First-principles data

reaction NiCpN* → Ni(Cp)* + N* on Al-terminated Ni2Al3(10-11) | rev-vdW-DF2 | r(Ni···N) of the scissile bond in the transition structure: 2.07 Å | magnitude of the imaginary frequency at the transition state in the rigid-slab approximation: 99 cm⁻¹ | q_Bader(ads) at the TS: -3.24 e | ΔZPE‡ (forward): -0.01 eV
decomposition of adsorbed Ni(CH3CH(CH2)NCHCHNCH(CH3)CH3) to an adsorbed Ni atom and adsorbed CH3CH(CH2)NCHCHNCH(CH3)CH3 on the Al-terminated (100) surface of NiAl | rev-vdW-DF2 | r(Ni···N) of the scissile bond in the transition structure: 3.02 Å | magnitude of the imaginary frequency at the transition state in the rigid-slab approximation: 86 cm⁻¹ | q_Bader(ads) at the TS: -4.00 e | ΔZPE‡ (forward): -0.05 eV